1. gaseous SbMe2(OSiMe3), name: dimethyl(trimethylsiloxo)antimony: binary-encounter-Bethe (BEB) theory on Hartree-Fock orbitals with an ωB97M-V threshold (remark: not checked against measurements) Maxwellian EII rate coefficient at kT_e = 2 eV 6.3e-16 m³/s, Maxwellian EII rate coefficient at kT_e = 3 eV 4.7e-15 m³/s, Maxwellian EII rate coefficient at kT_e = 5 eV 3e-14 m³/s, Maxwellian EII rate coefficient at kT_e = 10 eV 1.6e-13 m³/s
2. gaseous SBr2, name: sulfur dibromide: binary-encounter-Bethe (BEB) theory on G0W0 levels//ωB97X-D3(BJ) (remark: not checked against measurements) Maxwellian EII rate coefficient at kT_e = 2 eV 4.5e-16 m³/s, Maxwellian EII rate coefficient at kT_e = 3 eV 3.5e-15 m³/s, Maxwellian EII rate coefficient at kT_e = 5 eV 2.1e-14 m³/s, Maxwellian EII rate coefficient at kT_e = 10 eV 1e-13 m³/s